Rb2LiMnBr5 (space group Cmc21) | r2SCAN+U+rVV10 | electrons per atom (filled shells, Rb 4p) 6.0 | band centre from the valence band top (filled shells, Rb 4p) -9.20 eV | electrons per atom (filled shells, Mn 3d) 5.2 | band centre from the valence band top (filled shells, Mn 3d) -3.14 eV | electrons per atom (filled shells, Br 4p) 5.7 | band centre from the valence band top (filled shells, Br 4p) -1.39 eV
hexagonal KCaBO3 (space group P63/mmc) | r2SCAN | electrons per atom (filled shells, K 3p) 6.0 | band centre from the valence band top (filled shells, K 3p) -12.24 eV | electrons per atom (filled shells, B 2p) 1.1 | band centre from the valence band top (filled shells, B 2p) -4.24 eV | electrons per atom (filled shells, O 2p) 5.1 | band centre from the valence band top (filled shells, O 2p) -2.62 eV
Sc3Cu4Ga2 (space group C2/m) | r2SCAN | electrons per atom (filled shells, Ga 4p) 2.9 | band centre from the Fermi level (filled shells, Ga 4p) -2.52 eV
monoclinic Nb4Pd4Pt3 (space group C2/m) | r2SCAN | electrons per atom (filled shells, Nb 4d) 4.2 | band centre from the Fermi level (filled shells, Nb 4d) -2.53 eV | electrons per atom (filled shells, Pd 4d) 9.2 | band centre from the Fermi level (filled shells, Pd 4d) -3.52 eV | electrons per atom (filled shells, Pt 5d) 8.8 | band centre from the Fermi level (filled shells, Pt 5d) -3.76 eV
tetragonal Sc2MoGe2 (space group P4/mbm) | r2SCAN | electrons per atom (filled shells, Sc 3d) 1.9 | band centre from the Fermi level (filled shells, Sc 3d) -1.90 eV | electrons per atom (filled shells, Mo 4d) 5.3 | band centre from the Fermi level (filled shells, Mo 4d) -1.65 eV | electrons per atom (filled shells, Ge 4s) 1.3 | band centre from the Fermi level (filled shells, Ge 4s) -8.96 eV
Rb3NiO2 (space group P42/mnm) | r2SCAN+rVV10 | electrons per atom (filled shells, Rb 4p) 5.9 | band centre from the valence band top (filled shells, Rb 4p) -12.53 eV | electrons per atom (filled shells, Ni 3d) 8.5 | band centre from the valence band top (filled shells, Ni 3d) -1.96 eV | electrons per atom (filled shells, O 2p) 5.2 | band centre from the valence band top (filled shells, O 2p) -3.44 eV
rhombohedral Bi3O3S (space group R-3) | r2SCAN | electrons per atom (filled shells, S 3p) 4.7 | band centre from the Fermi level (filled shells, S 3p) -3.44 eV
monoclinic Y6Ga2O (space group P21/c) | r2SCAN | electrons per atom (filled shells, O 2p) 4.9 | band centre from the Fermi level (filled shells, O 2p) -5.69 eV
NaFe2(HPO4)(PO4) (space group P-1) | r2SCAN+U | electrons per atom (filled shells, Fe 3d) 6.2 | band centre from the valence band top (filled shells, Fe 3d) -3.36 eV | electrons per atom (filled shells, H 1s) 0.4 | band centre from the valence band top (filled shells, H 1s) -9.45 eV | electrons per atom (filled shells, P 3p) 1.1 | band centre from the valence band top (filled shells, P 3p) -6.84 eV
monoclinic Tl6At5Br (space group C2/m) | r2SCAN+rVV10 | electrons per atom (filled shells, Tl 6s) 2.0 | band centre from the valence band top (filled shells, Tl 6s) -4.48 eV | electrons per atom (filled shells, Tl 6p) 1.0 | electrons per atom (filled shells, At 6p) 5.1 | band centre from the valence band top (filled shells, At 6p) -1.60 eV | electrons per atom (filled shells, Br 4p) 5.4
cubic YbTl (space group Pm-3m) | r2SCAN | electrons per atom (filled shells, Tl 6p) 2.0 | band centre from the Fermi level (filled shells, Tl 6p) -1.80 eV
tetragonal Nb2Ru5CuB2 (space group P4/mbm) | r2SCAN | electrons per atom (filled shells, Nb 4d) 3.9 | band centre from the Fermi level (filled shells, Nb 4d) -2.98 eV | electrons per atom (filled shells, Ru 4d) 7.2 | band centre from the Fermi level (filled shells, Ru 4d) -2.98 eV | electrons per atom (filled shells, Cu 3d) 9.6 | band centre from the Fermi level (filled shells, Cu 3d) -3.03 eV